DFT results

wurtzite GaN (P63mc), Mn on Ga's site next to interstitial N, charge 0, spin 5/2, about C1 symmetry, nucleus: Ga with 4 N at 1.91 to 1.98 Å, 3.36 Å from the atom with the most spin / PBEsol on HSE06 geometries (remark: a state with opposed spins is lower; not HSE06's ground state; the isotropic part lacks core polarization) / isotropic ⁶⁹Ga hyperfine coupling a: 35.2 MHz / axial ⁶⁹Ga hyperfine coupling b (A∥ = a + 2b): 4.40 MHz
beta-Ga2O3, complex formed by an Al-for-Ga substitution and a Be-for-Ga substitution, charge +1, spin 1, on the Ga site with 4 O at a mean 1.84 Å and the Ga site with 6 O at a mean 2.00 Å, about C1 symmetry, nucleus: Ga with 6 O at 1.92 to 2.16 Å, 2.16 Å from the atom with the most spin / DD-PBE0 on HSE06 geometries (remark: the isotropic part lacks core polarization) / isotropic ⁶⁹Ga hyperfine coupling a: -18.4 MHz / axial ⁶⁹Ga hyperfine coupling b (A∥ = a + 2b): -0.40 MHz